First-principles data

* am-InGaZnO4, O atom (bonded to 1 In, 1 Ga and 1 Zn; 2.49 Å from the defect) at interstitial H (charge -1; as a hydroxyl; nearest metals Zn at 2.6 Å, Zn at 2.7 Å, In at 2.7 Å, Ga at 3.1 Å and Ga at 3.3 Å): LAK on r2SCAN geometries (remark: such values missed their lab check; a learned potential made the glass; metals trap two of the electrons, and in HSE06 such forms are almost never as stable as charge +1; includes a lasting rearrangement of the glass) ¹⁷O quadrupolar coupling constant C_Q -4.47 MHz